Calculated properties

## HfSiO4 (I41/amd), Si on Hf's site next to a vacancy of Hf, charge -4, C2 symmetry, local vibrational mode: the highest of 3 found about its light atoms, in a phonon gap
DFT-r2SCAN results
proportion of the vibrational mode's kinetic energy carried by an O neighbour 1.67 Å away from the Si of the defect (lesser share of 2 such neighbours): 0.03
vibration angle of the defect's Si atom with respect to the c-axis: 4 degrees

## initially bare Au(100), after adsorbing 3.0 I per nm², removal of one surface atom as AuI(g), 1.34 nm² cell
RPBE//r2SCAN+rVV10 results
remark: not checked against measurements; an upper bound
ΔE_removal at the most favorable site found, with any ligands drawn from the surface: 1.79 eV

## SiHF₂* → SiF₂* + H* on Si/Ti-terminated Ti₅Si₃(0001)
harmonic transition-state theory on RPBE//rev-vdW-DF2 results
remark: the program warned about an electronic state
log10 of the forward rate constant in s⁻¹ at 200 °C: 6.7
log10 of the forward rate constant in s⁻¹ at 300 °C: 7.8
log10 of the forward rate constant in s⁻¹ at 400 °C: 8.6
log10 of the reverse rate constant in s⁻¹ at 300 °C, per site at unit coverages: 2.7

## ordered Hf₀.₅Zr₀.₅O₂ (No. 7), Mn replacing Hf, polar orthorhombic phase, Hf and Zr in alternate (001) planes, charge +1, spin 2, about C1 symmetry, nucleus: O with 1 Mn at 1.88 Å, 1 Hf at 2.14 Å and 2 Zr at 2.15 to 2.33 Å, 1.88 Å from the atom with the most spin
r2SCAN on HSE06 geometries results
remark: a state with opposed spins is lower; the ground state is unsure
electric quadrupole interaction constant eQV_zz/h of O-17: -3.47 MHz
integrated spin magnetization in the atom's Voronoi volume: -0.008 electrons

## alpha-quartz SiO₂, complex formed by Sn replacing Si and Hf replacing Si, charge -1, spin 1/2, about C1 symmetry, nucleus: Hf with 4 O at 1.87 to 1.94 Å, part of the defect, 3.49 Å from the atom with the most spin
PBEsol on HSE06 geometries results
remark: a lower, rearranged state exists; the isotropic part lacks core polarization
¹⁷⁷Hf Fermi contact hyperfine interaction: 10.3 MHz
¹⁷⁷Hf anisotropic hyperfine parameter b (A∥ = a + 2b): 0.32 MHz

## alpha-Al₂O₃ (No. 167), complex formed by Zn replacing Al and Mg replacing Al, charge -1, spin 1/2, about C1 symmetry, nucleus: Al with 6 O at 1.86 to 1.97 Å, 1.86 Å from the atom with the most spin
DFT-HSE06 results
remark: HSE06, which gave the structure, may spread the hole too far; the isotropic part lacks core polarization
²⁷Al isotropic hyperfine coupling constant: -15.3 MHz
b(²⁷Al) = (A_∥ − A_iso)/2: 0.82 MHz

## chd adsorbed on Ru(0001) precovered with 1.3 hfac per nm², 1.59 nm² cell, chd: 1,3-cyclohexadiene, hfac: hexafluoroacetylacetonate
optB88-vdW//rev-vdW-DF2 results
remark: the same calculation in rev-vdW-DF2 missed its lab check on clean surfaces; the clean surface's cell may differ in width
ΔE_ads relative to the clean surface (positive = weaker adsorption): -0.34 eV

## the reaction Rh(C2H4)2(acac)* → Rh(C2H4)(acac)* + C2H4* on Rh(100), acac: acetylacetonate
harmonic transition-state theory on r2SCAN+rVV10//rev-vdW-DF2 results
remark: the same calculation in rev-vdW-DF2 missed its lab check on barriers; DFT didn't follow the whole path
log10 of the forward rate constant in s⁻¹ at 200 °C: 11.4
log10 of the forward rate constant in s⁻¹ at 300 °C: 11.7
log10 of the forward rate constant in s⁻¹ at 400 °C: 11.9
log10 of the reverse rate constant in s⁻¹ at 300 °C, per site at unit coverages: 2.0
reactive sticking coefficient at 300 °C (log10): 0.0